When Cl migration along a Σ3 [1-10](112) symmetric tilt boundary of bcc-W is calculated with RPBE (remark: the same calculation in r2SCAN missed its lab check; metastable, as the host can rebuild around the defect), the segregation energy, E_seg, with respect to the most stable bulk site in W (negative for attraction) is -0.76 eV.